When I diffusing interstitially in RuSi (Pm-3m, #221) (stable configuration: substitutional I on the Si sublattice plus the ejected Si atom) is calculated with r²SCAN+rVV10 on rescaled r²SCAN geometries (remark: not checked against measurements; the small cell strains the interstitial, raising its energy; the small cell strains the saddle, raising its energy), the migration barrier for diffusion in three dimensions (without zero-point energy) is 1.84 eV and the migration barrier for diffusion in three dimensions (with zero-point energy from r2SCAN) is 1.83 eV.
When an ordered monolayer of the phosphonic acid C7H9O3P (R-PO(OH)2 → RPO3H* + ½ H2, R = benzyl) on clean Ni(111) (coverage 3.21 molecules nm⁻², 1 per surface cell) is calculated with optB88-vdW on rev-vdW-DF2 geometries (remark: not checked against measurements), the reaction energy per molecule (from the uncoated surface and the gas, negative if favourable) is -2.16 eV.
We ran RPBE//rev-vdW-DF2 on H<sub>2</sub>* on CH<sub>2</sub>CHCH<sub>2</sub>-precovered Ir(211), 1.8 CH<sub>2</sub>CHCH<sub>2</sub> nm⁻² (A = 1.09 nm²) (remark: the same calculation in rev-vdW-DF2 missed its lab check on clean surfaces; it may split as it lands) and found that its adsorption energy (negative if bound) is 0.02 eV.
When the etch reaction ZnCl2(s) + 2 H(Me2amd)(g) → Zn(Me2amd)2(g) + 2 HCl(g) (Me2amd = N,N'-dimethylacetamidinate) of bulk crystalline ZnCl<sub>2</sub> (Pna21) is calculated with RPBE//r²SCAN+rVV10 (remark: only r2SCAN+rVV10 has a lab check's verdict), the overall reaction energy per atom removed is 1.99 eV.
We ran r²SCAN ΔSCF on r²SCAN+rVV10 geometries on a surface Ga atom (bonded to 3 O, and to N of the adsorbate; 1.0 Å below the adsorbate-free surface's top heavy atom) beside the adsorbed product of the step O-Ta(NMe2)4* + H2O → O-Ta(NMe2)3(OH)* + HNMe2 (earlier: Ta(NMe2)5 binds at O-H and loses NMe2 as HNMe2) on a-InGaZnO<sub>4</sub> with OH coverage of 6.9 nm⁻² (0.86 nm⁻² coverage) (remark: its lab check passed, but had no case like this; one small patch, and a learned potential made the glass; the surface is metastable, as it has a lower form; the product may have lower forms) and found that its core-level Ga 2p3/2 binding-energy shift (relative to the substrate's own line) is 0.21 eV, its initial-state part of the Ga 2p3/2 shift (relative to the substrate's own line) is 0.03 eV and its final-state (screening) part of the Ga 2p3/2 shift (relative to the substrate's own line) is 0.18 eV.
We ran harmonic transition-state theory on RPBE//rev-vdW-DF2 on the reaction cyclo[CH(SiI2)CHCHCHCH]* → (Cp)* + SiI2* on Si/Ti-terminated Ti5Si3(0001) (remark: the program warned about an electronic state) and found that its log10 of the backward rate constant in s⁻¹ (300 °C, per site at unit coverages) is -8.4.
When the S<sub>O</sub>-Fe<sub>Ga</sub> complex in beta-Ga<sub>2</sub>O<sub>3</sub> (charge 0, spin 5/2, on the O site with 3 Ga at a mean 1.91 Å and the Ga site with 6 O at a mean 2.00 Å, about C1 symmetry, nucleus: Fe with 5 O at 1.94 to 2.15 Å and 1 S at 2.31 Å, part of the defect and with the most spin) is calculated with HSE06 (remark: transition-metal guests' couplings missed their lab check; the orbital term is left out, and may be large), the isotropic ⁵⁷Fe hyperfine coupling a is -20.0 MHz and the axial ⁵⁷Fe hyperfine coupling b (A∥ = a + 2b) is -0.38 MHz.
When the Pt(111)/w-Al<sub>0.67</sub>Sc<sub>0.33</sub>N(0001)/Pt(111) capacitor in short circuit (8 cation planes thick, ordered alloy with zigzag chains of the rarer cation, fcc Pt strained to fit the film, abrupt single-domain model, polarized from bottom to top, with one added H atom in the layer of cation plane 5 from the bottom, one per 55 Å², neutral cell, planes counted from the interface that the polarization points away from) is calculated with r²SCAN+rVV10 (remark: not checked against measurements), the mean cation Bader charge in cation plane 7 is 2.22 e and the mean cation Bader charge in cation plane 8 is 2.18 e.
We ran RPBE on r²SCAN geometries on vacancy-mediated Zn diffusion in TaN (P-6m2, #187) (substitutional on the N site, paired with V_N) (remark: not checked against measurements; activation energies built on it missed their lab check) and found that its migration barrier (within the (001) plane) is 3.27 eV, its upper bound on the migration barrier (in all three dimensions) is 5.16 eV and its top of the highest hop in which the guest moves (above the lowest guest-vacancy pair) is 1.08 eV.
We ran LDA on r²SCAN+rVV10 geometries on an MFM capacitor at V = 0 (film: Pca21 Hf<sub>0.5</sub>Zr<sub>0.5</sub>O<sub>2</sub> (001), both electrodes: Mo (110)) (8 cation planes, ordered alloy, strained bcc molybdenum electrodes, atomically sharp interfaces, single domain, cubic-fluorite-referenced polarization pointing from the bottom to the top electrode, one additional O atom between cation planes 5 and 6 from the bottom, areal density one per 79 Å², net charge zero) (remark: not checked against measurements; the added atom left the layer that it was put in; the defect may be spread over several sites; includes a change in the film far from the defect) and found that its formation energy of the added O (relative to O2 at 0 K, uncorrected) is -4.03 eV.
When a C atom (in C6O5W; bonded to O and W, and to N of the surface) of reacted W(CO)6 (split into C6O5W (on Al and N) and O (on Al)) on bare AlN(10-10) (coverage 1.08 per nm²) is calculated with r²SCAN on r²SCAN+rVV10 geometries (remark: other products may be lower), the Bader charge of C (ground state) is 0.97 e.
When Pd<sub>i</sub> in zinc-blende ZnSe (F-43m, #216) is calculated with r2SCAN, the Bader charge of the Pd atom (defect charge +2) is 0.14 e, the Bader charge of the Pd atom (defect charge +1) is 0.10 e and the Bader charge of the Pd atom (defect charge 0) is -0.20 e.
When the elementary step *SiICH₃ → *SiCH₃ + *I on the Si/Ti-terminated (131) facet of TiSi₂ (C54 structure, a < b < c) is calculated with RPBE//rev-vdW-DF2, the activation barrier from the adsorbed reactant is 0.07 eV.
We ran HSE06 on interstitial Au in rutile MgF2 (P42/mnm) (with the pure elements as reservoirs) (remark: a lower state may be missing; the guest may have taken a host atom's site; not checked against measurements) and found that its formation energy with Fermi level at valence band top (charge +3) is -2.51 eV and its formation energy with Fermi level at valence band top (charge +2) is -1.42 eV.
When a 2-atom Mg nanocluster on the adsorbate-free NiSi(010) surface (Pnma, b the shortest lattice vector) is calculated with r²SCAN+rVV10 (remark: the thin slab distorts; the surface is metastable, as it has a lower form; this method missed its lab check; reactions weren't searched for, so a lower one may exist), the energy of a form that breaks surface bonds, relative to the lowest intact form is 0.00 eV.
We ran PBEsol on HSE06 geometries on the La<sub>Zr</sub>-Cl<sub>O</sub> complex in monoclinic ZrO<sub>2</sub> (charge -1, spin 1/2, on the O site with 3 Zr at a mean 2.09 Å, about C1 symmetry, nucleus: La with 6 O at 2.24 to 2.47 Å and 1 Cl at 2.78 Å, part of the defect, 3.66 Å from the atom with the most spin) and found that its net spin on the atom (in its Voronoi cell) is 0.003 electrons.
We ran DD-r²SCAN on the O<sub>i</sub>-La<sub>Al</sub> complex in corundum (Al<sub>2</sub>O<sub>3</sub>) (most favourable atomic arrangement for each defect charge) (remark: not checked against measurements) and found that its lowest principal value of the elastic dipole (positive if it expands the crystal) (charge -2, Fermi level at the valence band top) is 23.0 eV, its middle principal value of the elastic dipole (positive if it expands the crystal) (charge -2, Fermi level at the valence band top) is 61.4 eV and its highest principal value of the elastic dipole (positive if it expands the crystal) (charge -2, Fermi level at the valence band top) is 66.4 eV.
We ran PBEsol on r²SCAN geometries on N on C's site (2.1 Å into the electrode from the electrode's outer plane; nearest its centre are N at 0.0 Å, Ti at 2.0 Å and Ti at 2.0 Å) in a stack of metal-insulator-metal stack (monoclinic HfO<sub>2</sub>(001), Ti<sub>3</sub>AlC(001) electrodes) (remark: atoms' shifts narrowly missed their lab check; one small model of the interface; the stack's own moments are left out) and found that its initial-state Ti 2p binding-energy shift caused by the defect (mean over 4 atoms 2.0 Å from the defect's centre) is 0.11 eV, its initial-state Ti 2p binding-energy shift caused by the defect (one atom 2.1 Å from the defect's centre, the lower in value of 2 sorts there) is -0.04 eV, its initial-state Ti 2p binding-energy shift caused by the defect (one atom 2.1 Å from the defect's centre, the higher in value of 2 sorts there) is 0.07 eV, its initial-state Al 2p binding-energy shift caused by the defect (one atom 3.4 Å from the defect's centre) is -0.01 eV, its initial-state Al 2p binding-energy shift caused by the defect (mean over 3 atoms 3.5 Å from the defect's centre) is 0.02 eV and its initial-state Al 2p binding-energy shift caused by the defect (mean over 4 atoms 3.6 Å from the defect's centre) is 0.01 eV.
When the reaction Hf* + 4 F* + CH3OH(g) → Hf vacancy + HfF3(OCH3)(g) + HF(g) at a top Hf atom (originally bonded to 6 F) on HfF4(-111) (1.78 nm² cell) is calculated with ωB97M-V//r²SCAN+rVV10 (remark: r2SCAN+rVV10 missed its lab check on which materials etch), the overall reaction energy per atom removed is 3.28 eV.
When the wet chemical oxidation of the Si-Si bond of SiF<sub>3</sub>-SiH<sub>2</sub>OH (Si cluster model) with aqueous H<sub>2</sub>O<sub>2</sub> (multistep oxidation in 1 M etchant with 3 extra explicit solvent waters) is calculated with PBE0-D3(BJ)/SMD//B3LYP-D4 (remark: this method missed its lab check; in ωB97M-V/SMD it lies below a neighboring minimum, so is no barrier from that side), the Gibbs energy of the second transition state relative to the separated reactants (H transfer, 25 °C) is 18.5 kJ/mol.
When the reaction O-H* + TiCp(NMe2)3 → O-Ti(C5H5)(NMe2)2* + HNMe2 (first ligand exchange) on α-cristobalite SiO<sub>2</sub>(101) surface with 4.9 single silanol groups/nm² (simulation cell of area 1.63 nm²) is calculated with HSE06-D3(BJ)//r²SCAN+rVV10 with a ωB97M-V cluster correction (remark: r2SCAN+rVV10 missed its lab check on barriers; a barrierless path may exist; a higher saddle may lie on the way; the saddle covers only a later part of the step; the saddle covers only part of the step), the reverse barrier (from the adsorbed products) is 0.28 eV.
We ran LAK on r²SCAN geometries on P-site-doped AlP (F-43m) with 3.8×10²⁰ Te atoms per cm³ (1.56% of that sublattice) (periodically repeated neutral dopants, lattice constants fixed at the undoped r2SCAN values, no SOC) (remark: the same calculation in HSE06 missed its lab check) and found that its calculated change in the band gap (undoped host with as many electrons in jellium) is -0.001 eV, its optical effective mass (undoped host with as many electrons in jellium) is 0.419 m_e and its unscreened plasma energy (undoped host with as many electrons in jellium) is 1.12 eV.
When HCOO adsorbate on Ru(0001) predosed with 1.3 cod per square nanometre (1.59 nm² cell, cod: 1,5-cyclooctadiene) is calculated with optB88-vdW//rev-vdW-DF2 (remark: the same calculation in rev-vdW-DF2 missed its lab check on clean surfaces), the formation energy (against H2O(g), CH4(g) and H2(g)) is 0.56 eV.
We ran HSE06 + one-dimensional multiphonon theory on As<sub>O</sub> in wurtzite ZnO (P6<sub>3</sub>mc, #186) (total magnetic moment 0 μB for q = +5 and 1 μB for q = +4, metastable configuration at q = +5) (remark: it has rearranged away from the named sites; one charge is never the lowest (negative U); the same atoms are lower as another defect; an unsure charge correction; one vibration describes it poorly; from an extrapolated curve; other routes probably dominate; such values missed their lab check badly, and real capture can be far faster) and found that its direct multiphonon capture cross-section at 300 K (electron capture at charge +5) is 1.3e-14 cm², its direct multiphonon capture cross-section at 150 K (electron capture at charge +5) is 2.1e-14 cm², its direct multiphonon capture cross-section at 450 K (electron capture at charge +5) is 9.4e-15 cm², its direct multiphonon capture coefficient at 300 K (electron capture at charge +5) is 3e-07 cm³/s and its activation energy of the capture cross-section near 300 K (electron capture at charge +5) is -0.02 eV.
When the reaction HI* → H* + I* on Rh(111) precovered with 1.9 (Cp) per nm² (A = 1.57 nm²) is calculated with rev-vdW-DF2 (remark: not checked against measurements), the reaction energy (each species adsorbed separately) is -2.07 eV.
When the recoil ejection of TiCl2 from the surface of initially bare TiN(100), then modified (N replaced by 3 Cl: 2.8 per nm²) (kick along the outward normal to the group TiCl2 as a whole with ligands that it shared with its neighbours, which has 3 Ti-N and 5 Cl-Ti bonds to the surface and whose Ti lies 2.69 Å below the highest atom, 0.71 nm² cell at 0 K, one trajectory after a recoil of 11.29 eV) is calculated with r²SCAN molecular dynamics, the rise of the TiCl2 (at 376.16 fs) is 6.51 Å.
When Ni substituting for Pt next to a Se vacancy in free-standing monolayer 1T-PtSe<sub>2</sub> is calculated with rev-vdW-DF2 (remark: depends on the cell's size; not checked against measurements), the binding energy (positive if they attract) (between neutral defects) is 0.23 eV.
When the band of the antisymmetric N-H stretch of weakly hydrogen-bonded NH2 bonded to Si (5 modes per cell) at the reacting site after the step N-H* + MoF6 → N-MoF5* + HF on β-Si<sub>3</sub>N<sub>4</sub>(0001) with 6.0 NH<sub>2</sub>/nm² and 6.0 NH/nm² (simulation cell of 1.5 nm²) is calculated with r²SCAN+rVV10 (remark: other bonds also changed, which the equation doesn't show; the product may have lower forms), the mean length of the stretching bonds is 1.010 Å, the Cartesian force constant between the bond's two atoms (along the bond) is 42.3 eV/Å² and the hydrogen-bond length from H to F or N is 2.38 Å.
When Fe dissolved in Mo<sub>3</sub>Si (Pm-3n, #223) (element-rich limits at μ<sub>i</sub> = μ<sub>i</sub>(pure element) or where a vacancy formation energy reaches zero, other compounds neglected) is calculated with PBEsol on r²SCAN geometries (remark: not checked against measurements), the equilibrium activation energy of diffusion as an interstitial, from its most stable site (Mo-rich) is 5.31 eV and the equilibrium activation energy of diffusion as an interstitial, from its most stable site (Si-rich) is 5.20 eV.
We ran ωB97X-D3(BJ) on the product complex of the gas-phase ligand exchange Hf(N(CH3)2)4 + SiH2Cl2 → Hf(N(CH3)2)3Cl + SiH2ClN(CH3)2 (singlet) and found that its Si-N distance (bond that the reaction forms) is 1.81 Å and its Si-N Mayer bond order (bond that the reaction forms) is 0.84.
We ran rev-vdW-DF2 on the band of the bend of OH bonded to Hf and La (mixed with the bend of OH bonded to three La; one mode per cell) at the reacting site after the step O-H* + O-HfCl3* → (O)2HfCl2* + HCl (earlier: HfCl4 binds at O-H and loses Cl as HCl) on hexagonal La<sub>2</sub>O<sub>3</sub>(0001) hydroxylated to 10.0 OH groups per nm² (simulation cell of 1.2 nm²) (remark: not checked against measurements; one of several forms of this termination; the product may have lower forms) and found that its infrared intensity (per cell, field normal to the surface) is 0.2 km/mol.
We ran HSE06-D3(BJ)//r²SCAN+rVV10 on the etch step (*Si)3SiBr + H2O(g) → (*Si)2SiBr(OH) + *SiH (H2O breaking the Si-Si back bond) on Si(111) surface with each topmost Si atom bonded to one H atom (in-plane cell area of 1.15 nm²) (remark: its k-points omit Γ, so the gap may be too wide) and found that its calculated gap of the thin slab with its surface states (before the step) is 1.85 eV, its highest occupied level of the slab (before the step, relative to vacuum) is -5.50 eV, its lowest unoccupied level of the slab (before the step, relative to vacuum) is -3.65 eV, its calculated gap of the thin slab with its surface states (after the step, with any gaseous product gone) is 1.91 eV, its highest occupied level of the slab (after the step, with any gaseous product gone, relative to vacuum) is -5.40 eV and its lowest unoccupied level of the slab (after the step, with any gaseous product gone, relative to vacuum) is -3.48 eV.